First-principles data

At the RPBE on rescaled r2SCAN geometries level, a free-standing (112) slab, 1.09 nm thick, of tetragonal TaP (tantalum phosphide) in I4₁md, No. 109 (asymmetric slab of 10 atomic layers, Ta-terminated top surface, T = 300 K, transport along [11̄0]) (remark: not checked against measurements; functionals differ widely on its moments) shows a G_ball/W (ΔE_F = -0.2 eV) of 3.05 G₀/nm, a G_ball/W (ΔE_F = -0.1 eV) of 3.40 G₀/nm, a G_ball/W (ΔE_F = +0.1 eV) of 3.07 G₀/nm and a G_ball/W (ΔE_F = +0.2 eV) of 2.44 G₀/nm. According to binary-encounter-Bethe (BEB) theory on Hartree-Fock orbitals with an ωB97M-V threshold, gaseous InBr3(OMe2) (name: tribromo(dimethyl ether)indium) (remark: not checked against measurements) has a total ionization cross section at an incident electron energy of 12 eV of 1.13 Å², a total ionization cross section at an incident electron energy of 15 eV of 4.29 Å², a total ionization cross section at an incident electron energy of 20 eV of 9.36 Å², a total ionization cross section at an incident electron energy of 30 eV of 16.0 Å², a total ionization cross section at an incident electron energy of 50 eV of 21.2 Å² and a total ionization cross section at an incident electron energy of 70 eV of 22.1 Å². According to rev-vdW-DF2//r2SCAN+rVV10, atomic O adsorbed on fluorinated anatase TiO2(101), with 5.2 terminal F and 5.2 bridging F per nm² (surface concentration 0.86E14 cm-2) (remark: not checked against measurements) has an adsorption energy, defined as E(adsorbate/surface) − E(surface) − E(free adsorbate) of -1.98 eV and an adsorption energy E_ads, with ½ E(O₂) as the adsorbate reference of 1.10 eV. According to HSE06 on r2SCAN geometries, P-4m2 Si₃Ge doped with 1.5×10²¹ cm⁻³ In (4.17% of the Si sites) (ordered alloy, periodic array of neutral dopants, site beside 2 Si and 2 Ge, at the undoped r2SCAN lattice, site symmetry mm2, no spin-orbit coupling) (remark: this method missed its lab check; another form is close in energy, and other methods may prefer it) has a calculated change in E_g with doping (host-like valence edge to host-like conduction edge) of -0.232 eV.